Simulation summary

compound	space group	system	theory	volume per atom [Å³/atom]
HfZrSe₄	P4̄m2	under 0.5 GPa	PET-MAD-S 1.6 (machine-learned potential)	24.1